DFT results

[r2SCAN+rVV10] amorphous HfO2 with 6.7 OH/nm², reaction O-[C3H9Si]* + ZrCl4 → O-ZrCl3* + [C3H9Si]Cl at a full inhibitor layer of (dimethylamino)trimethylsilane (bound by SiMe3(NMe2) + H* → SiC3H9* + C2H7N; 2.5 per nm²), A = 1.19 nm² per cell (remark: one patch of a glass that a learned potential made): Bader charge of the reacting O atom at the transition state = -1.33 e, Bader charge of the reacting Si atom at the transition state = 2.82 e, Bader charge of the reacting Zr atom at the transition state = 2.54 e, Bader charge of the reacting Cl atom at the transition state = -0.68 e